Calculated properties

compound  case  functional  remark  result
clean Si(001)-(2×1) surface, ε$_{xx}$ = ε$_{yy}$ = −3.0%  reaction Al (adatom) + Si (top layer) → Al (top layer) + Si (adatom) (an adatom's exchange into the top layer), 2.22 nm² supercell  rev-vdW-DF2//r2SCAN+rVV10  not checked against measurements  energy of the products relative to the reactants 0.34 eV
the Σ61 (650)[001] symmetric tilt grain boundary in fcc Ir  -  r2SCAN + Landauer transport  this method missed its lab check; may not be converged  specific resistance 0.247 fΩ m²; average electron reflection coefficient 33.3 %; area-normalised Landauer conductance, G/A 1.349 ×10¹⁵ S/m²
the reaction O2* → 2 O* on Ru(0001) precovered with 5.9 C2H5 per nm²  1.02 nm² cell  harmonic transition-state theory on RPBE//rev-vdW-DF2  no saddle was found on the path  log10 of the reverse rate constant in s⁻¹ at 300 °C, per site at unit coverages -20.9
low-density amorphous structure of InGaZnO$_{4}$ at 5.24 grams per cubic centimetre  O atom (bonded to 1 In, 1 Ga and 1 Zn; 3.68 Å from the defect) at interstitial H (charge -1; as H on metal; nearest metals In at 1.8 Å, Zn at 2.7 Å, Zn at 2.7 Å, Ga at 2.9 Å and Ga at 3.3 Å)  LAK on r2SCAN geometries  such values missed their lab check; a learned potential made the glass; usually not the lowest form at this charge  ¹⁷O NMR quadrupolar coupling parameter C_Q 5.05 MHz
wurtzite gallium(III) nitride  zinc on the gallium site (ZnGa), -1 charge state, 1 × 10²⁰ defects per cm³, at 300 K within the relaxation time approximation, excluding scattering by free carriers  PBEsol (partly with r2SCAN force constants) + T-matrix and Boltzmann transport  the same calculation in r2SCAN missed its lab check on dopants that give free carriers; the defect's scattering is probably a little low  phonon frequency f_50 at 50% of the accumulated κ$_{ph}$ 2.7 THz; phonon mean-free-path threshold below which 50% of heat conduction occurs 560 nm
amorphous In-Ga oxide (In:Ga = 1:1)  Ga atom (bonded to 5 O; 3.86 Å from the defect) at an O vacancy (charge 0; the missing O was bonded to 3 In; nearest metals In at 1.7 Å, In at 1.9 Å, In at 2.6 Å, Ga at 3.4 Å and Ga at 3.5 Å)  LAK on r2SCAN geometries  such values missed their lab check; a learned potential made the glass  gallium-71 quadrupolar coupling C_Q 18.8 MHz
Ru adatom on RuSi(211) (CsCl prototype, Ru/Si termination)  unreconstructed surface  GGA-PBEsol  the same calculation in r2SCAN missed its lab check on pure metals' adatoms; its lowest form is Ru on Si's site plus Si adatom; uses lower magnetic states in which it wasn't relaxed; this ideal face wouldn't be stable in equilibrium  E$_{m}$ (∥ [01$\bar{1}$]) 1.94 eV; Arrhenius activation energy for diffusion (formation + migration) in direction [01$\bar{1}$], stoichiometric material at 300 °C 3.89 eV; migration energy in the [01$\bar{1}$] direction referenced to the lowest metastable state on the path 1.70 eV
amorphous Si$_{3}$N$_{4}$ surface with 4.3 NH$_{2}$ nm⁻² and 4.3 NH nm⁻²  reaction Hhfac → C5HO2F6* + H* (Hhfac = hexafluoroacetylacetone (enol)), at a gas pressure of 10 Pa, in a 1.16 nm² simulation cell  transition-state theory on ωB97M-V//r2SCAN+rVV10  r2SCAN+rVV10 missed its lab check on sticking probabilities; its edge-sharing tetrahedra may be unusually reactive; no saddle was found; one patch of a glass that a learned potential made; the product can fall back, so it assumes a further step that takes 1 s; the slab has a lower form  log10 of the net turnover frequency in s⁻¹ at 150 °C, neglecting competing reactions 2.5; log10 of the net turnover frequency in s⁻¹ at 250 °C, neglecting competing reactions -0.6; log10 of the net turnover frequency in s⁻¹ at 350 °C, neglecting competing reactions -2.7; log10 of the net turnover frequency in s⁻¹ at 450 °C, neglecting competing reactions -4.2